DFT results

Q: What does PET-OMAD-S+D3(BJ) (machine-learned potential) give for the (11-20) surface of wurtzite AlP in P63mc (11.6 Å film)?
A: The surface energy is 1.22 J/m2.

Task: estimate the PBEsol result for PuB₁₂(001) surface in Fm-3m, #225 (3.7 Å thick film).
Answer: surface energy 3.98 J/m2

Task: estimate the MS0 result for NbRbCl₆(11-20) surface in R-3, #148 (9.4 Å thick film) (remark: doubtful: it includes the strain energy of another functional's geometry).
Answer: surface energy 0.04 J/m2

Task: estimate the SevenNet-l3i5 (machine-learned potential) result for the (001) surface of Ca2SiO4 in C2/c (14.9 Å film).
Answer: surface energy 0.67 J/m2

Task: estimate the CHGNet 0.3.0 (machine-learned potential) result for Ni₄PdFe(110) surface in C2/m, #12 (12.8 Å thick film).
Answer: surface energy 1.56 J/m2

Task: estimate the TM result for TlCl(110) surface in Fm-3m, #225 (11.2 Å thick film).
Answer: surface energy 0.24 J/m2

Task: estimate the LDA result for InTi₂N(11-20) surface in R-3m, #166 (9.2 Å thick film) (remark: doubtful: it includes the strain energy of another functional's geometry).
Answer: surface energy 2.15 J/m2

Q: What does LDA give for Au₃Sc₄Ge(10-10) surface in R-3m, #166 (5.5 Å thick film) (remark: doubtful: it includes the strain energy of another functional's geometry)?
A: The surface energy is 1.59 J/m2.

Task: estimate the PBEsol result for Cu₅AgNi(100) surface in I4mm, #107 (3.9 Å thick film).
Answer: surface energy 1.87 J/m2

Task: estimate the MACE-MPA-0 (machine-learned potential) result for ZnPtSr(11-20) surface in P-6m2, #187 (6.5 Å thick film).
Answer: surface energy 0.81 J/m2

Q: What does PBEsol give for Al₄InCo₅(101) surface in P4/mmm, #123 (11.1 Å thick film)?
A: The surface energy is 2.64 J/m2.

Task: estimate the HSE06 result for CuCo(10-11) surface in R-3m, #166 (8.5 Å thick film) (remark: doubtful: it includes the strain energy of another functional's geometry).
Answer: surface energy 1.56 J/m2

Task: estimate the r²SCAN result for the (11-20) surface of CoNiCu6 in P3m1 (5.0 Å film).
Answer: surface energy 1.99 J/m2

Task: estimate the MACE-MPA-0 (machine-learned potential) result for Tl₃AsSe₃(11-20) surface in R3m, #160 (9.8 Å thick film).
Answer: surface energy 0.19 J/m2

Q: What does SevenNet-0 (machine-learned potential) give for IrSbAs(100) surface in P2₁/c, #14 (11.6 Å thick film)?
A: The surface energy is 0.70 J/m2.

Q: What does rSCAN give for In₅P₃As₂(100) surface in C2, #5 (18.8 Å thick film) (remark: doubtful: it includes the strain energy of another functional's geometry)?
A: The surface energy is 0.93 J/m2.

Q: What does TM give for ZrNaS₂(11-20) surface in R-3m, #166 (9.1 Å thick film) (remark: doubtful: it includes the strain energy of another functional's geometry)?
A: The surface energy is 0.84 J/m2.

Q: What does PET-MAD-S 1.6 (machine-learned potential) give for Bi₂Te₂Se(001) surface in P2₁/m, #11 (11.9 Å thick film)?
A: The surface energy is 0.35 J/m2.

Q: What does rev-vdW-DF2 give for the (100) surface of SrAuP in I41md (8.5 Å film) (remark: doubtful: it includes the strain energy of another functional's geometry)?
A: The surface energy is 1.03 J/m2.

Q: What does HSE06 give for Cu₂RuTa(100) surface in I4/mmm, #139 (9.1 Å thick film) (remark: doubtful: it includes the strain energy of another functional's geometry)?
A: The surface energy is 2.56 J/m2.

Task: estimate the HSE06 result for CuTiHf(110) surface in I4mm, #107 (4.3 Å thick film) (remark: doubtful: it includes the strain energy of another functional's geometry).
Answer: surface energy 2.01 J/m2

Task: estimate the MACE-MPA-0 (machine-learned potential) result for Al₅Ni₄Ru(101) surface in P4/m, #83 (10.7 Å thick film).
Answer: surface energy 2.17 J/m2

Task: estimate the LDA result for D022 Ni₃Ta(100) surface in I4/mmm, #139 (3.6 Å thick film) (remark: doubtful: it includes the strain energy of another functional's geometry).
Answer: surface energy 3.13 J/m2

Task: estimate the PET-OMat-S (machine-learned potential) result for BiPdMg₄(001) surface in C2/c, #15 (5.3 Å thick film).
Answer: surface energy 0.66 J/m2

Q: What does HISS give for Zn₂MgTe₃(010) surface in Cmc2₁, #36 (11.4 Å thick film) (remark: doubtful: it includes the strain energy of another functional's geometry)?
A: The surface energy is 0.36 J/m2.

Task: estimate the r²SCAN result for Al₃CuNi₄(110) surface in P4/mmm, #123 (10.2 Å thick film).
Answer: surface energy 1.82 J/m2

Task: estimate the PBEsol+SOC result for Sn₂Pb₃Se₂Te₃(110) surface in C2/m, #12 (8.3 Å thick film) (remark: doubtful: it includes the strain energy of another functional's geometry).
Answer: surface energy 0.39 J/m2

Task: estimate the HSE06 result for Pt₂Ca₂Ge(100) surface in Fdd2, #43 (7.3 Å thick film) (remark: doubtful: it includes the strain energy of another functional's geometry).
Answer: surface energy 1.23 J/m2

Task: estimate the PBEsol result for Rh₅Ti(100) surface in Cmmm, #65 (5.7 Å thick film).
Answer: surface energy 2.87 J/m2

Task: estimate the PBEsol result for RhNaSe₂(11-20) surface in R-3m, #166 (5.7 Å thick film).
Answer: surface energy 0.87 J/m2

Q: What does SCAN+rVV10 give for TiHfB₄(100) surface in I-4m2, #119 (9.5 Å thick film) (remark: doubtful: it includes the strain energy of another functional's geometry)?
A: The surface energy is 4.00 J/m2.

Q: What does r²SCAN give for YP₅(001) surface in P2₁/m, #11 (10.3 Å thick film)?
A: The surface energy is 1.57 J/m2.